We ran DFT-PBE on tetragonal Mn4KSb2As [P4/mmm, #123] and found that its theoretical density is 5.12 g cm⁻³, its signed distance to the hull of all other phases (positive above) is 111 meV atom⁻¹, its energy of cohesion is 3.19 eV per atom and its DOS at EF is 0.36 per eV per atom.
When trigonal Sn2Li13 [P-3m1, #164] is calculated with DFT-PBE, the theoretical density is 1.95 g cm⁻³, the energy of cohesion is 2.05 eV per atom and the DOS at EF is 0.28 per eV per atom.
When orthorhombic BiPbO2Br [Cmcm, #63] is calculated with vdW-DF3-opt2, the theoretical density is 8.49 g cm⁻³ and the signed distance to the hull of all other phases (positive above) is -64 meV atom⁻¹.
When tetragonal IrMn [I41/amd, #141] is calculated with DFT-r2SCAN, the theoretical density is 14.91 g cm⁻³, the signed distance to the hull of all other phases (positive above) is 101 meV atom⁻¹, the energy of cohesion is 5.55 eV per atom and the DOS at EF is 0.49 per eV per atom.